Relaxed structures from a DFT study of these cases:
- HfCl4 adsorbed on a full inhibitor layer of methanethiol (bound by MeSH + OH* → CH3S* + H2O; 3.3 per nm²) on amorphous HfO2 with 6.7 OH per nm²
- the reaction O-H* + HfCl4 → O-HfCl3* + HCl at a full inhibitor layer of methanethiol (bound by MeSH + OH* → CH3S* + H2O; 3.3 per nm²) on amorphous HfO2 with 6.7 OH per nm²
- the reaction HfCl4 → HfCl3* + Cl* at a full inhibitor layer of methanethiol (bound by MeSH + OH* → CH3S* + H2O; 3.3 per nm²) on amorphous HfO2 with 6.7 OH per nm²
- the reaction [CH3S]* + HfCl4 → Cl* + [CH3S]HfCl3 at a full inhibitor layer of methanethiol (bound by MeSH + OH* → CH3S* + H2O; 3.3 per nm²) on amorphous HfO2 with 6.7 OH per nm²
- HfCl4 adsorbed on a full inhibitor layer of methanethiol (bound by MeSH + OH* → CH3S* + H2O; 3.3 per nm²), less one molecule per cell, on amorphous HfO2 with 6.7 OH per nm²
- the reaction HfCl4 → HfCl3* + Cl* at a full inhibitor layer of methanethiol (bound by MeSH + OH* → CH3S* + H2O; 3.3 per nm²), less one molecule per cell, on amorphous HfO2 with 6.7 OH per nm²
- the reaction [CH3S]* + HfCl4 → Cl* + [CH3S]HfCl3 at a full inhibitor layer of methanethiol (bound by MeSH + OH* → CH3S* + H2O; 3.3 per nm²), less one molecule per cell, on amorphous HfO2 with 6.7 OH per nm²
- the reaction O-H* + HfCl4 → O-HfCl3* + HCl at a full inhibitor layer of methanethiol (bound by MeSH + OH* → CH3S* + H2O; 3.3 per nm²), less one molecule per cell, on amorphous HfO2 with 6.7 OH per nm²

They can include metastable forms and reference structures, such as a clean host or a free molecule. Learned potentials proposed many of the starting structures, and made any amorphous part.

A slab (C4Cl4H22Hf29O59S4), relaxed in r2SCAN+rVV10 with the first 49 atoms held:
122
Lattice="11.0452 0 0 -0.3012 10.8186 0 0 0 30" pbc="T T F"
H 3.936 6.808 6
O 4.147 7.473 6.655
H 0.503 1.544 7.021
H 2.618 3.776 7.005
O 1.034 0.885 7.479
O 1.971 3.436 7.627
H 6.892 8.544 7.691
O 1.544 9.102 7.87
O 9.528 8.735 8.066
Hf 3.057 7.979 8.209
H 4.377 10.627 8.22
O 2.018 6.307 8.3
O 4.565 9.685 8.312
O 6.901 8.257 8.61
Hf -0.088 9.996 8.559
O 10.165 4.413 8.75
Hf 2.333 1.742 8.914
O 4.261 1.958 8.916
Hf 1.026 4.792 8.981
H 6.879 6.044 8.958
O 9.872 0.572 9.287
O 6.962 5.309 9.578
O 7.571 2.533 9.751
Hf 8.725 8.243 9.782
O 1.72 0.124 9.932
Hf 5.617 9.168 10.042
O 1.548 3.061 10.13
Hf 8.717 4.309 10.109
O 3.958 7.954 10.117
Hf 5.618 2.347 10.356
O 9.403 6.454 10.389
O 10.53 9.066 10.431
O 5.564 0.263 10.567
Hf 8.797 1.012 10.78
O 7.66 9.826 10.836
O 0.983 5.385 10.872
O 5.046 4.194 10.951
O 6.887 7.56 10.973
O 9.74 2.813 11.216
Hf 6.206 5.764 11.69
O 1.466 8.172 11.661
Hf 0.733 10.249 11.7
Hf -0.152 6.857 11.828
Hf 0.517 3.438 11.92
O 7.726 4.499 11.956
O 4.279 2.079 12.061
O 6.846 1.814 12.203
Hf 3.387 7.977 12.179
O 5.192 9.052 12.168
O 9.979 0.194 12.255
O 1.015 1.501 12.362
O 4.189 6.154 12.364
O 10.274 5.045 12.611
O 2.807 10.182 12.591
Hf 5.142 0.315 12.681
Hf 7.378 8.702 12.742
Hf 4.042 3.965 12.804
O 9.403 8.125 12.811
O 2.051 4.109 13.157
O 6.815 6.861 13.405
O 6.68 10.443 13.516
Hf 7.402 3.171 13.584
O 5.792 4.373 13.614
O 0.434 9.913 13.722
O 0.396 6.853 13.919
Hf 10.782 1.076 13.996
O -0.035 3.154 14.217
O 8.849 1.784 14.294
O 3.023 8.066 14.276
O 3.815 2.782 14.547
O 4.437 0.139 14.641
Hf 10.252 5.128 14.595
Hf 10.13 8.608 14.76
Hf 2.231 10.086 14.754
O 8.255 4.72 14.859
O 7.868 8.695 14.931
O 6.47 1.87 14.975
H 4.791 7.061 14.977
O 1.569 1.221 15.093
Hf 1.925 3.35 15.084
Hf 7.887 0.219 15.151
O 3.271 5.256 15.268
Hf 7.468 6.631 15.294
O 9.58 10.522 15.343
Hf 1.853 6.828 15.412
O 9.494 6.825 15.587
O 5.344 6.784 15.729
O 0.814 5.022 15.806
O 0.941 8.621 15.829
Hf 4.697 1.698 15.964
H 6.554 3.558 16.703
O 5.598 3.509 16.811
O 3.133 3.135 16.914
Hf 4.455 5.217 16.868
S 3.083 10.541 17.204
S 6.749 0.469 17.402
O 2.829 6.722 17.387
H 5.729 8.983 17.625
H 1.309 0.876 17.673
H 2.63 3.042 17.741
S 6.847 6.158 17.752
H 3.094 7.587 17.761
H 8.287 4.196 17.865
C 1.896 0.108 18.175
C 6.228 9.7 18.272
H 1.01 10.012 18.256
C 7.908 4.934 18.573
H 7.203 9.322 18.571
Cl -0.104 7.29 18.696
Cl 0.867 3.976 18.815
H 8.754 5.453 19.019
H 5.61 9.874 19.149
H 2.192 0.434 19.17
H 4.779 2.62 19.338
H 7.323 4.44 19.348
S 4.111 4.932 19.464
Hf 1.777 6.127 19.571
H 3.05 2.766 19.797
C 4.051 3.172 19.932
Cl 3.096 8.106 20.003
H 4.319 3.11 20.984
Cl 1.254 5.74 21.793

A slab (C4H22Hf28O59S4), relaxed in r2SCAN+rVV10 with the first 49 atoms held:
117
Lattice="11.0452 0 0 -0.3012 10.8186 0 0 0 27.5" pbc="T T F"
H 3.936 6.808 6
O 4.147 7.473 6.655
H 0.503 1.544 7.021
H 2.618 3.776 7.005
O 1.034 0.885 7.479
O 1.971 3.436 7.627
H 6.892 8.544 7.691
O 1.544 9.102 7.869
O 9.528 8.735 8.066
Hf 3.057 7.979 8.209
H 4.377 10.627 8.22
O 2.018 6.307 8.3
O 4.565 9.685 8.312
O 6.901 8.257 8.61
Hf -0.088 9.996 8.559
O 10.165 4.413 8.75
Hf 2.333 1.742 8.914
O 4.261 1.958 8.916
Hf 1.026 4.792 8.981
H 6.879 6.044 8.958
O 9.872 0.572 9.287
O 6.962 5.309 9.578
O 7.571 2.533 9.751
Hf 8.725 8.243 9.782
O 1.72 0.124 9.932
Hf 5.617 9.168 10.042
O 1.548 3.061 10.13
Hf 8.717 4.309 10.109
O 3.958 7.954 10.117
Hf 5.618 2.347 10.356
O 9.403 6.454 10.389
O 10.53 9.066 10.431
O 5.564 0.263 10.567
Hf 8.797 1.012 10.78
O 7.66 9.826 10.836
O 0.983 5.385 10.872
O 5.046 4.194 10.951
O 6.887 7.56 10.973
O 9.74 2.813 11.215
Hf 6.206 5.764 11.69
O 1.466 8.172 11.661
Hf 0.733 10.249 11.7
Hf -0.152 6.857 11.828
Hf 0.517 3.438 11.92
O 7.726 4.499 11.956
O 4.279 2.079 12.061
O 6.846 1.814 12.203
Hf 3.387 7.977 12.179
O 5.192 9.052 12.168
O 9.972 0.187 12.257
O 1.008 1.499 12.358
O 4.179 6.152 12.358
O 10.278 5.032 12.608
O 2.805 10.184 12.591
Hf 5.127 0.314 12.681
Hf 7.378 8.715 12.736
Hf 4.024 3.962 12.8
O 9.397 8.117 12.799
O 2.04 4.135 13.182
O 6.82 6.871 13.396
O 6.659 10.448 13.541
Hf 7.384 3.184 13.592
O 5.776 4.39 13.612
O 0.427 9.894 13.713
O 0.394 6.847 13.909
Hf 10.778 1.071 13.991
O 8.839 1.793 14.277
O -0.028 3.14 14.252
O 3.036 8.063 14.268
O 3.79 2.774 14.529
O 4.421 0.161 14.645
Hf 10.275 5.123 14.591
Hf 10.133 8.61 14.745
Hf 2.225 10.086 14.748
O 8.273 4.737 14.832
O 7.896 8.702 14.913
O 6.466 1.931 15.043
O 1.571 1.165 15.06
Hf 1.93 3.32 15.136
Hf 7.877 0.257 15.153
H 4.873 7.483 15.15
Hf 7.504 6.66 15.269
O 9.572 10.535 15.345
O 3.29 5.216 15.419
Hf 1.879 6.826 15.416
O 9.518 6.828 15.604
O 0.814 5.019 15.847
O 5.463 7.067 15.806
O 0.912 8.599 15.836
Hf 4.631 1.716 15.993
H 6.335 3.622 16.611
O 5.388 3.619 16.798
O 2.885 2.703 16.932
Hf 4.523 5.527 16.913
O 3.005 7.052 17.174
S 3.097 10.433 17.217
S 6.741 0.509 17.415
H 1.317 0.763 17.596
H 3.083 7.914 17.609
H 2.943 3.285 17.723
H 5.804 9.004 17.672
S 7.029 6.107 17.763
H 9.139 4.973 17.916
H 7.799 3.802 18.038
C 1.891 0.024 18.15
C 8.149 4.791 18.332
C 6.277 9.748 18.309
H 1.008 9.93 18.27
H 7.265 9.405 18.61
H 2.17 0.424 19.123
S 3.585 4.901 19.154
H 5.66 9.912 19.189
H 4.842 2.8 19.26
H 8.208 4.833 19.418
C 4.747 3.691 19.88
H 5.731 4.14 20.001
H 4.365 3.409 20.86

A slab (C4H22Hf28O59S4), relaxed in r2SCAN+rVV10 with the first 49 atoms held:
117
Lattice="11.0452 0 0 -0.3012 10.8186 0 0 0 27.5" pbc="T T F"
H 3.936 6.808 6
O 4.147 7.473 6.655
H 0.503 1.544 7.021
H 2.618 3.776 7.005
O 1.034 0.885 7.479
O 1.971 3.436 7.627
H 6.892 8.544 7.691
O 1.544 9.102 7.869
O 9.528 8.735 8.066
Hf 3.057 7.979 8.209
H 4.377 10.627 8.22
O 2.018 6.307 8.3
O 4.565 9.685 8.312
O 6.901 8.257 8.61
Hf -0.088 9.996 8.559
O 10.165 4.413 8.75
Hf 2.333 1.742 8.914
O 4.261 1.958 8.916
Hf 1.026 4.792 8.981
H 6.879 6.044 8.958
O 9.872 0.572 9.287
O 6.962 5.309 9.578
O 7.571 2.533 9.751
Hf 8.725 8.243 9.782
O 1.72 0.124 9.932
Hf 5.617 9.168 10.042
O 1.548 3.061 10.13
Hf 8.717 4.309 10.109
O 3.958 7.954 10.117
Hf 5.618 2.347 10.356
O 9.403 6.454 10.389
O 10.53 9.066 10.431
O 5.564 0.263 10.567
Hf 8.797 1.012 10.78
O 7.66 9.826 10.836
O 0.983 5.385 10.872
O 5.046 4.194 10.951
O 6.887 7.56 10.973
O 9.74 2.813 11.215
Hf 6.206 5.764 11.69
O 1.466 8.172 11.661
Hf 0.733 10.249 11.7
Hf -0.152 6.857 11.828
Hf 0.517 3.438 11.92
O 7.726 4.499 11.956
O 4.279 2.079 12.061
O 6.846 1.814 12.203
Hf 3.387 7.977 12.179
O 5.192 9.052 12.168
O 9.97 0.188 12.259
O 1.006 1.5 12.358
O 4.179 6.152 12.359
O 10.28 5.032 12.611
O 2.803 10.185 12.59
Hf 5.131 0.316 12.68
Hf 7.379 8.715 12.736
Hf 4.023 3.962 12.799
O 9.398 8.117 12.797
O 2.04 4.134 13.183
O 6.825 6.87 13.395
O 6.659 10.449 13.541
Hf 7.378 3.186 13.599
O 5.775 4.395 13.608
O 0.425 9.892 13.71
O 0.398 6.847 13.909
Hf 10.778 1.071 13.991
O 8.839 1.794 14.279
O -0.025 3.14 14.262
O 3.036 8.064 14.266
O 3.796 2.78 14.534
O 4.419 0.165 14.642
Hf 10.278 5.124 14.594
Hf 10.132 8.61 14.744
Hf 2.225 10.09 14.74
O 8.276 4.736 14.834
O 7.897 8.703 14.913
O 6.463 1.932 15.045
O 1.575 1.158 15.053
Hf 1.934 3.322 15.143
H 4.874 7.498 15.133
Hf 7.88 0.256 15.153
Hf 7.502 6.658 15.267
O 9.574 10.535 15.346
O 3.285 5.213 15.431
Hf 1.88 6.83 15.415
O 9.517 6.829 15.6
O 5.461 7.08 15.791
O 0.91 8.598 15.836
O 0.815 5.026 15.857
Hf 4.633 1.716 15.996
O 5.349 3.618 16.848
H 6.313 3.601 16.841
O 2.865 2.665 16.924
Hf 4.512 5.554 16.921
O 3.036 7.107 17.164
S 3.114 10.404 17.21
S 6.75 0.52 17.412
H 8.297 4.072 17.533
H 3.155 8.027 17.465
H 1.354 0.743 17.645
H 2.959 3.205 17.742
H 5.824 9.02 17.745
S 6.998 6.114 17.762
H 1.02 9.881 18.24
C 1.615 10.789 18.164
C 7.952 4.688 18.366
C 6.304 9.784 18.352
H 7.296 9.453 18.649
H 8.818 5.056 18.911
H 7.323 4.098 19.031
S 3.693 4.728 19.147
H 2.203 0.321 19.153
H 1.583 5.934 19.171
H 5.7 9.976 19.236
C 2.44 5.855 19.836
H 2.867 6.844 19.988
H 2.123 5.454 20.797

A slab (C4Cl4H22Hf29O59S4), relaxed in r2SCAN+rVV10 with the first 49 atoms held:
122
Lattice="11.0452 0 0 -0.3012 10.8186 0 0 0 30" pbc="T T F"
H 3.936 6.808 6
O 4.147 7.473 6.655
H 0.503 1.544 7.021
H 2.618 3.776 7.005
O 1.034 0.885 7.479
O 1.971 3.436 7.627
H 6.892 8.544 7.691
O 1.544 9.102 7.87
O 9.528 8.735 8.066
Hf 3.057 7.979 8.209
H 4.377 10.627 8.22
O 2.018 6.307 8.3
O 4.565 9.685 8.312
O 6.901 8.257 8.61
Hf -0.088 9.996 8.559
O 10.165 4.413 8.75
Hf 2.333 1.742 8.914
O 4.261 1.958 8.916
Hf 1.026 4.792 8.981
H 6.879 6.044 8.958
O 9.872 0.572 9.287
O 6.962 5.309 9.578
O 7.571 2.533 9.751
Hf 8.725 8.243 9.782
O 1.72 0.124 9.932
Hf 5.617 9.168 10.042
O 1.548 3.061 10.13
Hf 8.717 4.309 10.109
O 3.958 7.954 10.117
Hf 5.618 2.347 10.356
O 9.403 6.454 10.389
O 10.53 9.066 10.431
O 5.564 0.263 10.567
Hf 8.797 1.012 10.78
O 7.66 9.826 10.836
O 0.983 5.385 10.872
O 5.046 4.194 10.951
O 6.887 7.56 10.973
O 9.74 2.813 11.216
Hf 6.206 5.764 11.69
O 1.466 8.172 11.661
Hf 0.733 10.249 11.7
Hf -0.152 6.857 11.828
Hf 0.517 3.438 11.92
O 7.726 4.499 11.956
O 4.279 2.079 12.061
O 6.846 1.814 12.203
Hf 3.387 7.977 12.179
O 5.192 9.052 12.168
O 9.974 0.179 12.247
O 1.013 1.488 12.335
O 4.195 6.151 12.365
O 10.287 5.048 12.65
O 2.814 10.19 12.583
Hf 5.146 0.306 12.665
Hf 7.388 8.712 12.737
Hf 4.037 3.961 12.805
O 9.407 8.125 12.796
O 2.074 4.124 13.147
O 6.836 6.872 13.393
O 6.674 10.447 13.536
Hf 7.41 3.192 13.575
O 5.782 4.365 13.628
O 0.432 9.895 13.701
O 0.398 6.85 13.938
Hf 10.779 1.067 13.966
O 8.849 1.777 14.229
O 0.003 3.141 14.167
O 3.035 8.082 14.254
O 4.456 0.156 14.631
O 3.83 2.806 14.679
O 8.235 4.785 14.742
Hf 10.245 5.08 14.654
Hf 10.138 8.598 14.743
Hf 2.234 10.113 14.732
O 7.906 8.709 14.914
O 1.591 1.162 15.019
O 6.517 1.912 15.041
H 4.868 7.382 15.012
Hf 7.932 0.224 15.148
Hf 1.917 3.255 15.11
Hf 7.495 6.639 15.276
O 9.605 10.531 15.333
O 3.277 5.28 15.372
Hf 1.863 6.906 15.424
O 9.507 6.821 15.601
O 5.441 7.001 15.701
O 0.935 8.67 15.825
O 0.841 5.07 15.907
Hf 4.804 1.666 15.975
Hf 4.435 5.573 16.884
Cl 9.797 3.358 16.969
O 2.094 3.095 17.097
O 5.038 3.536 17.077
O 3.119 7.217 17.115
S 3.109 10.527 17.206
S 6.817 0.503 17.407
H 3.254 8.135 17.411
H 1.293 0.779 17.631
S 6.811 6.186 17.806
H 5.802 9.042 17.82
H 5.422 3.336 17.948
Hf 0.834 4.239 18.015
C 1.921 0.086 18.183
H 1.091 9.966 18.348
H 7.588 3.964 18.407
C 6.27 9.824 18.411
Cl 0.147 6.532 18.486
H 7.235 9.487 18.783
C 7.578 4.94 18.884
H 2.22 0.531 19.13
S 3.192 4.956 19.099
H 8.599 5.247 19.094
H 5.621 10.092 19.242
H 2.536 7.192 19.677
H 7.003 4.904 19.807
H 4.093 3.286 19.865
Cl 4.881 2.217 20.044
Cl 0.278 3.116 20.022
C 3.081 6.404 20.189
H 4.087 6.73 20.45
H 2.539 6.107 21.085

A slab (C4Cl3H21Hf29O59S4), relaxed in r2SCAN+rVV10 with the first 49 atoms held:
120
Lattice="11.0452 0 0 -0.3012 10.8186 0 0 0 30" pbc="T T F"
H 3.936 6.808 6
O 4.147 7.473 6.655
H 0.503 1.544 7.021
H 2.618 3.776 7.005
O 1.034 0.885 7.479
O 1.971 3.436 7.627
H 6.892 8.544 7.691
O 1.544 9.102 7.87
O 9.528 8.735 8.066
Hf 3.057 7.979 8.209
H 4.377 10.627 8.22
O 2.018 6.307 8.3
O 4.565 9.685 8.312
O 6.901 8.257 8.61
Hf -0.088 9.996 8.559
O 10.165 4.413 8.75
Hf 2.333 1.742 8.914
O 4.261 1.958 8.916
Hf 1.026 4.792 8.981
H 6.879 6.044 8.958
O 9.872 0.572 9.287
O 6.962 5.309 9.578
O 7.571 2.533 9.751
Hf 8.725 8.243 9.782
O 1.72 0.124 9.932
Hf 5.617 9.168 10.042
O 1.548 3.061 10.13
Hf 8.717 4.309 10.109
O 3.958 7.954 10.117
Hf 5.618 2.347 10.356
O 9.403 6.454 10.389
O 10.53 9.066 10.431
O 5.564 0.263 10.567
Hf 8.797 1.012 10.78
O 7.66 9.826 10.836
O 0.983 5.385 10.872
O 5.046 4.194 10.951
O 6.887 7.56 10.973
O 9.74 2.813 11.216
Hf 6.206 5.764 11.69
O 1.466 8.172 11.661
Hf 0.733 10.249 11.7
Hf -0.152 6.857 11.828
Hf 0.517 3.438 11.92
O 7.726 4.499 11.956
O 4.279 2.079 12.061
O 6.846 1.814 12.203
Hf 3.387 7.977 12.179
O 5.192 9.052 12.168
O 9.972 0.18 12.247
O 1.012 1.487 12.335
O 4.195 6.151 12.363
O 2.812 10.191 12.583
Hf 5.147 0.305 12.664
O 10.287 5.05 12.654
Hf 7.388 8.712 12.738
Hf 4.036 3.964 12.801
O 9.406 8.126 12.797
O 2.074 4.127 13.146
O 6.835 6.871 13.394
O 6.675 10.447 13.542
Hf 7.409 3.194 13.575
O 5.781 4.366 13.625
O 0.429 9.893 13.7
O 0.398 6.852 13.94
Hf 10.775 1.065 13.965
O 8.845 1.776 14.233
O 0 3.139 14.158
O 3.037 8.084 14.253
O 4.455 0.147 14.632
O 3.824 2.804 14.663
O 8.237 4.781 14.747
Hf 10.247 5.077 14.66
Hf 10.138 8.596 14.744
Hf 2.23 10.107 14.73
O 7.906 8.706 14.916
O 1.589 1.16 15.013
O 6.511 1.91 15.04
H 4.875 7.389 15.035
Hf 1.912 3.252 15.102
Hf 7.927 0.229 15.153
Hf 7.496 6.638 15.275
O 9.6 10.53 15.335
O 3.287 5.282 15.38
Hf 1.869 6.902 15.422
O 9.508 6.819 15.603
O 5.452 7.005 15.719
O 0.938 8.671 15.823
O 0.854 5.062 15.903
Hf 4.787 1.668 15.96
Hf 4.433 5.572 16.902
Cl 9.847 3.351 16.966
O 2.138 3.083 17.082
O 5.073 3.532 17.054
O 3.122 7.228 17.103
S 3.083 10.547 17.217
S 6.796 0.503 17.425
H 3.239 8.141 17.42
H 1.222 0.75 17.549
H 5.813 9.016 17.713
H 5.67 3.416 17.805
S 6.826 6.173 17.81
Hf 0.909 4.242 18.029
C 1.859 0.1 18.144
H 1.056 9.972 18.336
H 7.687 3.969 18.391
C 6.255 9.775 18.353
Cl 0.156 6.523 18.474
H 7.218 9.434 18.724
C 7.615 4.937 18.882
H 2.116 0.594 19.078
S 3.253 4.936 19.116
H 8.622 5.274 19.119
H 5.586 9.982 19.185
H 2.524 7.194 19.585
H 7.024 4.867 19.793
Cl 0.285 3.111 20.012
C 3.093 6.44 20.123
H 4.09 6.805 20.366
H 2.568 6.176 21.038

A slab (C4Cl4H22Hf29O59S4), relaxed in r2SCAN+rVV10 with the first 49 atoms held:
122
Lattice="11.0452 0 0 -0.3012 10.8186 0 0 0 30" pbc="T T F"
H 3.936 6.808 6
O 4.147 7.473 6.655
H 0.503 1.544 7.021
H 2.618 3.776 7.005
O 1.034 0.885 7.479
O 1.971 3.436 7.627
H 6.892 8.544 7.691
O 1.544 9.102 7.87
O 9.528 8.735 8.066
Hf 3.057 7.979 8.209
H 4.377 10.627 8.22
O 2.018 6.307 8.3
O 4.565 9.685 8.312
O 6.901 8.257 8.61
Hf -0.088 9.996 8.559
O 10.165 4.413 8.75
Hf 2.333 1.742 8.914
O 4.261 1.958 8.916
Hf 1.026 4.792 8.981
H 6.879 6.044 8.958
O 9.872 0.572 9.287
O 6.962 5.309 9.578
O 7.571 2.533 9.751
Hf 8.725 8.243 9.782
O 1.72 0.124 9.932
Hf 5.617 9.168 10.042
O 1.548 3.061 10.13
Hf 8.717 4.309 10.109
O 3.958 7.954 10.117
Hf 5.618 2.347 10.356
O 9.403 6.454 10.389
O 10.53 9.066 10.431
O 5.564 0.263 10.567
Hf 8.797 1.012 10.78
O 7.66 9.826 10.836
O 0.983 5.385 10.872
O 5.046 4.194 10.951
O 6.887 7.56 10.973
O 9.74 2.813 11.216
Hf 6.206 5.764 11.69
O 1.466 8.172 11.661
Hf 0.733 10.249 11.7
Hf -0.152 6.857 11.828
Hf 0.517 3.438 11.92
O 7.726 4.499 11.956
O 4.279 2.079 12.061
O 6.846 1.814 12.203
Hf 3.387 7.977 12.179
O 5.192 9.052 12.168
O 9.969 0.195 12.27
O 1.015 1.468 12.334
O 4.184 6.158 12.363
O 10.283 5.089 12.634
O 2.807 10.204 12.572
Hf 5.201 0.349 12.686
Hf 7.369 8.69 12.742
Hf 4.026 3.97 12.834
O 9.386 8.117 12.808
O 2.045 4.101 13.173
O 6.811 6.848 13.402
O 6.695 10.433 13.531
Hf 7.421 3.184 13.576
O 5.801 4.365 13.616
O 0.428 9.831 13.714
Hf 10.791 1.075 14.005
O 0.403 6.945 13.984
O -0.023 3.145 14.069
O 3.033 8.101 14.24
O 8.847 1.779 14.285
O 3.796 2.763 14.563
Hf 10.279 5.099 14.615
Hf 2.28 10.115 14.59
O 4.438 0.116 14.685
Hf 10.061 8.567 14.749
O 6.459 1.85 14.921
O 8.268 4.68 14.855
O 7.887 8.663 14.913
O 1.691 1.119 14.968
H 4.864 7.049 15.008
Hf 7.908 0.227 15.157
Hf 1.871 3.289 15.155
O 3.35 5.256 15.191
Hf 7.466 6.57 15.289
O 9.593 10.508 15.303
Hf 2.012 6.738 15.37
O 9.487 6.768 15.565
O 0.876 5.071 15.757
O 5.411 6.784 15.765
Hf 4.739 1.747 15.95
O 1.102 8.836 16.057
H 6.613 3.556 16.663
O 5.658 3.485 16.761
Cl 0.025 2.563 16.898
O 3.176 3.23 16.932
Hf 4.479 5.215 16.945
O 2.95 6.758 17.188
H 5.515 8.951 17.261
S 6.719 0.383 17.394
S 3.306 0.052 17.611
H 8.423 4.113 17.702
H 2.722 3.02 17.758
S 6.916 6.039 17.774
Cl 9.63 8.656 17.824
C 6.085 9.513 17.997
Hf 0.789 9.57 17.972
H 2.779 7.11 18.074
H 7.032 9.021 18.2
C 7.993 4.752 18.476
H 1.738 4.947 18.784
H 5.516 9.583 18.922
H 8.808 5.243 19.006
H 4.729 1.113 19.232
H 7.408 4.154 19.174
C 3.734 0.674 19.279
Cl 0.383 0.439 19.442
S 4.121 5.036 19.407
H 2.996 1.409 19.59
C 2.353 4.613 19.622
Cl 1.683 8.132 19.588
H 2.218 3.536 19.748
H 3.422 10.655 19.974
H 1.992 5.096 20.528

A slab (C4Cl4H22Hf29O59S4), relaxed in r2SCAN+rVV10 with the first 49 atoms held:
122
Lattice="11.0452 0 0 -0.3012 10.8186 0 0 0 30" pbc="T T F"
H 3.936 6.808 6
O 4.147 7.473 6.655
H 0.503 1.544 7.021
H 2.618 3.776 7.005
O 1.034 0.885 7.479
O 1.971 3.436 7.627
H 6.892 8.544 7.691
O 1.544 9.102 7.87
O 9.528 8.735 8.066
Hf 3.057 7.979 8.209
H 4.377 10.627 8.22
O 2.018 6.307 8.3
O 4.565 9.685 8.312
O 6.901 8.257 8.61
Hf -0.088 9.996 8.559
O 10.165 4.413 8.75
Hf 2.333 1.742 8.914
O 4.261 1.958 8.916
Hf 1.026 4.792 8.981
H 6.879 6.044 8.958
O 9.872 0.572 9.287
O 6.962 5.309 9.578
O 7.571 2.533 9.751
Hf 8.725 8.243 9.782
O 1.72 0.124 9.932
Hf 5.617 9.168 10.042
O 1.548 3.061 10.13
Hf 8.717 4.309 10.109
O 3.958 7.954 10.117
Hf 5.618 2.347 10.356
O 9.403 6.454 10.389
O 10.53 9.066 10.431
O 5.564 0.263 10.567
Hf 8.797 1.012 10.78
O 7.66 9.826 10.836
O 0.983 5.385 10.872
O 5.046 4.194 10.951
O 6.887 7.56 10.973
O 9.74 2.813 11.216
Hf 6.206 5.764 11.69
O 1.466 8.172 11.661
Hf 0.733 10.249 11.7
Hf -0.152 6.857 11.828
Hf 0.517 3.438 11.92
O 7.726 4.499 11.956
O 4.279 2.079 12.061
O 6.846 1.814 12.203
Hf 3.387 7.977 12.179
O 5.192 9.052 12.168
O 9.962 0.199 12.271
O 0.999 1.481 12.322
O 4.182 6.152 12.38
O 10.275 5.069 12.608
O 2.8 10.207 12.596
Hf 5.18 0.328 12.684
Hf 7.363 8.691 12.734
Hf 4.034 3.946 12.825
O 9.379 8.125 12.771
O 2.071 4.102 13.21
O 6.808 6.848 13.404
O 6.69 10.434 13.506
Hf 7.41 3.172 13.584
O 5.789 4.374 13.656
O 0.431 9.864 13.704
O 0.386 6.921 13.926
Hf 10.786 1.091 13.996
O -0.018 3.158 14.103
O 8.847 1.799 14.297
O 3.006 8.101 14.254
O 3.857 2.828 14.633
Hf 10.278 5.112 14.588
O 4.432 0.071 14.669
Hf 10.072 8.589 14.7
Hf 2.224 10.131 14.675
O 8.277 4.701 14.827
O 1.688 1.168 14.935
O 6.444 1.812 14.902
O 7.875 8.677 14.907
Hf 7.908 0.212 15.137
H 4.842 7.048 15.117
Hf 1.886 3.306 15.204
Hf 7.491 6.586 15.279
O 9.582 10.508 15.278
O 3.309 5.323 15.431
Hf 1.929 6.803 15.39
O 9.493 6.812 15.554
O 0.859 5.088 15.738
O 5.431 6.741 15.825
O 0.875 8.7 15.935
Hf 4.736 1.618 15.964
Hf 4.717 4.959 16.793
O 3.279 3.114 16.948
H 6.746 3.211 16.915
Cl 0.16 2.624 17.019
O 5.784 3.227 16.956
O 2.534 7.419 17.271
S 6.761 0.329 17.379
H 5.72 8.831 17.382
S 3.032 10.661 17.494
H 8.651 4.076 17.609
S 7.017 5.886 17.74
H 2.848 2.966 17.798
H 3.108 6.941 17.927
Hf 1.067 8.743 18.052
C 6.267 9.47 18.072
H 7.257 9.063 18.275
C 8.096 4.581 18.402
H 1.685 4.825 18.435
Cl 10.634 6.936 18.414
Cl 10.466 10.384 18.46
H 1.866 1.466 18.586
C 2.782 0.942 18.859
H 7.486 3.869 18.957
H 5.707 9.555 19.001
H 3.606 1.617 19.098
H 8.813 5.044 19.074
S 3.986 5.462 19.075
C 2.278 4.854 19.348
H 2.598 0.313 19.727
H 2.318 3.864 19.803
H 1.805 5.544 20.044
Cl 2.178 8.581 20.156
